Cs3PuF7 (Cm, No. 8) by r²SCAN+U → sizes of spin moments (with spin-orbit coupling, Pu) 3.37 μB, net spin moment (with spin-orbit coupling) 3.85 μB per formula unit